Calculated properties

When O interstitial near the amorphous Al₂O₃/amorphous SiO₂ interface (0.7 Å into the amorphous SiO2 from interface 2, bonded to 1 Al + 1 Si at charge +1, bonded to 1 Al + 1 Si at charge -2) is calculated with HSE06 (remark: one site in one model; the defect moves or rebonds away from this site; its depth differs with its charge; this method missed its lab check), the -1/-2 CTL referenced to the VBM of amorphous SiO₂ is 2.61 eV and the energy from the -1/-2 transition level up to the amorphous SiO₂ CBM is 4.86 eV. When an interstitial N defect in the near-interface region of model 2 of the SiO₂/Si(001) stack (1.3 Å into the Si from interface 1, bonded to 3 Si at charge +1, bonded to 3 Si at charge -1) is calculated with HSE06 (remark: one site in one model; a metastable level; includes a wider rearrangement of the stack; the defect moves or rebonds away from this site; this method missed its lab check), the 0/-1 CTL referenced to the VBM of amorphous SiO₂ is 4.57 eV and the energy from the 0/-1 transition level up to the amorphous SiO₂ CBM is 2.90 eV.